First-principles data

crystal & case & functional & mean distance to the nearest neighbour [Å] & distance between the film's outermost nuclei [Å] & shortest distance between two atoms [Å] \\
\hline
L12 PdPt$_{3}$ & (111) slab, 4.6 Å thin film & PBE & 2.768 & 2.584 & 2.755 \\